Simulation summary

AgHgAsO3 (space group Cc) by r2SCAN -> mean radius of the first coordination shell around the oxygen site 2.202 Å